{"compound": "zinc-blende InP", "system": "substitutional silicon on the phosphorus site (Si(P)), charge 0, spin 1/2, about Cs symmetry, nucleus: In with 1 Si at 2.55 Å and 3 P at 2.57 Å, 2.55 Å from the atom with the most spin", "method": "DFT-HSE06", "remark": "sensitive to the k-mesh; rough, as it's sensitive to the k-mesh; the isotropic part lacks core polarization", "¹¹⁵In HFC tensor principal value closest to zero [MHz]": -79.7, "intermediate-magnitude principal value of the ¹¹⁵In hyperfine tensor [MHz]": -80.6, "largest-magnitude principal component of the indium-115 hyperfine interaction [MHz]": -84.1}
{"compound": "bixbyite In2O3", "system": "complex of substitutional gallium on the indium site and substitutional nitrogen on the oxygen site (Ga(In)–N(O)), charge 0, spin 1/2, on the In site with 6 O at a mean 2.19 Å, about C1 symmetry, nucleus: In with 5 O at 2.17 to 2.21 Å and 1 N at 2.25 Å, 2.25 Å from the atom with the most spin", "method": "DFT-HSE06", "remark": "the isotropic part lacks core polarization", "¹¹⁵In HFC tensor principal value closest to zero [MHz]": -143, "intermediate-magnitude principal value of the ¹¹⁵In hyperfine tensor [MHz]": -148, "largest-magnitude principal component of the indium-115 hyperfine interaction [MHz]": -153}